Within PET-MAD-S 1.6+D3(BJ) (machine-learned potential), InSc2Y2N5 (C2/m, No. 12) is found to have an atomic volume of 12.8 Å³/atom.